crystal	space group	system	theory	Λ_median of heat-carrying phonons [nm]	median v_g (heat carriers) [km/s]	median heat-carrier lifetime [ps]
As2Ca2Zn	Cmc21	at 600 K	r2SCAN meta-GGA	10	2.4	3.7
Cr4MnSe8Zn	F-43m	at 300 K	r2SCAN meta-GGA	130	2.4	40
Ba2Nb2O7	C2/m	at 300 K	r2SCAN meta-GGA	11	2.3	4.5
Tl2MnGeTe4	I-42m	at 300 K	r2SCAN+rVV10	3.3	1.2	3.1
LiN3Si2	Cmc21	at 600 K	r2SCAN meta-GGA	51	5.8	7.8
Ge2MgMnO6	C2/c	at 300 K	r2SCAN+U	48	3.4	12
dicopper trioxide	R-3c	at 300 K	r2SCAN meta-GGA	81	3.7	17
GdSe2Tl	R-3m	at 600 K	r2SCAN+rVV10	3.3	1.6	2.6